low-density amorphous InGaZnO₄ (4.75 g/cm³), O atom (bonded to 1 In and 2 Ga; 3.06 Å from the defect) at an O vacancy (charge 0; the missing O was bonded to 1 In and 2 Ga; nearest metals Ga at 1.5 Å, In at 1.9 Å, Ga at 2.7 Å, Zn at 3.2 Å and Zn at 3.3 Å); HSE06 on r2SCAN geometries (remark: such values missed their lab check; a learned potential made the glass); electric quadrupole coupling constant C_Q of the O-17 nucleus 4.46 MHz